| compound | case | method | remark | result |
|---|---|---|---|---|
| TaNCl2 adsorbed on N-terminated ε-TaN(10-11) | - | optB88-vdW//rev-vdW-DF2 | the same calculation in rev-vdW-DF2 missed its lab check; some starts fell apart, so it may be short-lived | E_form using solid Ta and HCl, NH3 and H2 gases as references -5.77 eV |
| Al(CH3)2ClF on the Al/Rh-terminated (110) surface of RhAl | - | optB88-vdW//rev-vdW-DF2 | the same calculation in rev-vdW-DF2 missed its lab check | formation energy (reference states: Al(s), CH4(g), HCl(g), HF(g), H2(g)) -3.09 eV |
| Ir(CH2CHCH2)(CO)* on Ir(211) | - | r2SCAN+rVV10//rev-vdW-DF2 | the same calculation in rev-vdW-DF2 missed its lab check | E_form using solid Ir and CH4, H2O and H2 gases as references 2.25 eV |
| COH/Mo3Si(110) (Si-terminated) | - | rev-vdW-DF2 | this method missed its lab check | formation energy relative to CH4(g), H2O(g) and H2(g) 2.03 eV |
| cyclo[CH2CHCHCHCHCH](ads) on Ru(10-11) | - | RPBE//rev-vdW-DF2 | the same calculation in rev-vdW-DF2 missed its lab check | E_form using CH4 gas and H2 gas as references 6.25 eV |
| SiH3(ads) on hex. MoSi2(10-11) (Si-term.) | - | r2SCAN+rVV10//rev-vdW-DF2 | the same calculation in rev-vdW-DF2 missed its lab check; some starts fell apart, so it may be short-lived | E_form using SiH4 gas and H2 gas as references -0.92 eV |
| cyclo[C(C)CHCHCHCH](ads) on Rh(211) | - | rev-vdW-DF2 | this method missed its lab check | E_form using CH4 gas and H2 gas as references 5.15 eV |
| dmap adsorbed on Si-terminated NiSi2(111) | dmap: 1-dimethylamino-2-propoxide | r2SCAN+rVV10//rev-vdW-DF2 | the same calculation in rev-vdW-DF2 missed its lab check | ΔE_form (ref. CH4(g), H2O(g), NH3(g), H2(g)) 2.97 eV |
| oxygen vacancy (V_O) in the vicinity of the Si4O5N2/Si(001) interface | depth 4.7 Å from interface 1 into amorphous Si4O5N2, site bonded to 2 Si, E_F at VBM(Si), relative to gas-phase O2 molecules | HISS | one site in one model; the defect moves or rebonds away from this site; probably a metastable form; not checked against measurements | defect formation energy in charge state +1 6.60 eV |
| CH3CHCH3 on Si-terminated C54-TiSi2(111) | - | RPBE//rev-vdW-DF2 | the same calculation in rev-vdW-DF2 missed its lab check | E_form using CH4 gas and H2 gas as references 2.39 eV |
| Si-terminated IrSi(011) slab (axes b < a < c) carrying adsorbed PH2 | - | r2SCAN+rVV10//rev-vdW-DF2 | the same calculation in rev-vdW-DF2 missed its lab check | E_form using PH3 gas and H2 gas as references -1.68 eV |
| ruthenium vacancy defect in the amorphous phase of Ru50Zr50 | sample mean, one value per site | PBEsol on r2SCAN geometries | not checked against measurements; a learned potential made the glass; sites were chosen for an easy hop of the host's atom | Ru vacancy formation energy, bulk ruthenium reference 0.95 eV |